RuRh2Co2Al5 [Cm] was studied in r2SCAN, where its minimum atomic pair distance r_min equals 2.461 angstrom.